Calculated properties

Calculations on SnHf2GeO8 in #71 with DFT-PBEsol yield a static dielectric constant of 18.8.
With HSE06@PBE, we obtain for a slab model of the (110) surface of indium(III) antimonide (InSb) (film thickness ~12 Å) an ionization potential of 4.80 eV.
Calculations on Pb2MoO5 in C2/m with DFT-PBE yield a hole mass (harmonic mean over directions) of 2.425 m_e.
Calculations on a slab model of the (100) surface of chromium dioxide (CrO2) (film thickness ~9 Å) with DFT-PBEsol yield a density of states within about 0.2 eV of the Fermi level of 0.372 states/eV per atom, a spin polarisation near the Fermi level of 99.90 % and a largest spin moment on one atom of 2.211 μB.